Simulation summary

LiTiPtAl intermetallic (space group F-43m), using the LiTiPtGa cell parameters
functional: PBEsol+DMFT
largest local d moment surviving at long times in the paramagnet: 0.000 μB
largest equal-time local magnetic moment of any d shell: 1.625 μB

Pb3S2Se (space group C2/c)
functional: HISS+SOC
V/N: 27.1 Å^3/atom

ZrVBi intermetallic (space group I4/mmm), using the ZrVSb cell parameters
functional: r²SCAN
density of states within about 0.2 eV of the Fermi energy: 0.561 states/eV per atom

Na2PtBr6 (space group R-3)
functional: LDA
formation energy: -1.17 eV per atom
experiment: Na2PtBr6 (phase not stated): formation enthalpy = -221.8 kcal/mol (298 K)

BaIr2As2 (space group I4/mmm)
functional: PET-MAD-S 1.6 (machine-learned potential)
bulk modulus: 87 GPa

Br (space group Fmmm), P = 2 GPa
functional: rVV10
lowest zone-center optical phonon frequency (negative if imaginary): 45.86 1/cm

VOs (space group Pm-3m)
functional: MS-B86bl
V/N: 13.5 Å^3/atom

YAgSe2 (space group C2/m)
functional: PBEsol
V/N: 24.8 Å^3/atom

VTi3C2Si2 (space group Pm)
functional: HSE06
formation energy: -0.77 eV per atom

ScGaAl2N4 (space group Cmmm), +2.4% uniaxial strain along [100], other dimensions held
functional: r²SCAN
avg. NN distance r_NN: 2.094 angstrom
smallest first-neighbour distance of gallium: 2.055 angstrom
longest Ga bond length in the first coordination shell: 2.107 angstrom

Sr4BiMoH4 (space group Cmmm)
functional: r²SCAN
net magnetic moment μ: 0.48 μ_B/atom

BeO (beryllium oxide) (space group P63/m)
functional: PET-OMAD-S (machine-learned potential)
elastic-constant Debye temperature T_D: 1006 K
experiment: BeO (P63mc): Debye temperature = 1173 K (approximate)

γ-CuBr (space group F-43m)
functional: SOGGA
calculated band gap: 0.44 eV
experiment: band gap = 2.99 eV (zincblende)

Li2Cs2SeTe (space group P4mm)
functional: PBEsol
remark: without LO-TO splitting
highest-frequency Γ mode without LO–TO splitting: 330 1/cm

LaSrNO (space group R3m)
functional: r²SCAN
V/N: 18.1 Å^3/atom

K2CaTiS4 (potassium calcium titanium sulfide) (space group P2/m)
functional: GW (G0W0@HSE06)
calculated band gap: 2.06 eV

Ca2AgCuP2 (calcium silver copper phosphide) (space group P-6m2)
functional: PET-MAD-S 1.6 (machine-learned potential)
formation energy: -0.90 eV per atom

TiCrNiAl intermetallic (space group F-43m), +2.4% axial strain in the [001] direction
functional: r²SCAN
net magnetic moment μ: 1.25 μ_B/atom

LaRh2In2B (lanthanum rhodium indium boride) (space group P4/mmm), using the LaCo2In2B cell parameters
functional: PET-OMat-S (machine-learned potential)
lowest zone-center optical phonon frequency (negative if imaginary): 91.45 1/cm

Ba2Ga3Si (barium gallium silicide) (space group Amm2)
functional: LDA
calculated band gap: 0.00 eV

ordered Ga0.75Al0.25N (space group I-42m), -1.5% axial strain in the [001] direction
functional: r²SCAN
lowest zone-center optical phonon frequency (negative if imaginary): 211.4 1/cm

Si2Al (space group P4/mmm), using the Ga2Al cell parameters
functional: SOGGA
ρ_0λ along c: 4.790 10⁻¹⁶ Ω m²

NbMnGa (space group I4mm)
functional: r²SCAN
remark: doubtful: it relaxed to a cell whose proportions differ from the given one's by over 8%
V/N: 15.4 Å^3/atom

PbTa2O6 (space group C2/m)
functional: evGW0@r2SCAN
calculated minimum direct band gap: 5.508 eV